First-principles data

## amorphous Al2O3 film surface with an areal OH density of 7.2/nm², reaction acetone → C3H5O* + H* (as an enolate), 1.11 nm² surface unit cell
r²SCAN+rVV10 results
remark: one patch of a glass that a learned potential made; other bonds change too; the slab has a lower form
Bader charge on the reacting Al atom in the transition state: 2.60 e
Bader charge on the reacting C atom in the transition state: -0.20 e
Bader charge on the reacting H atom in the transition state: 0.47 e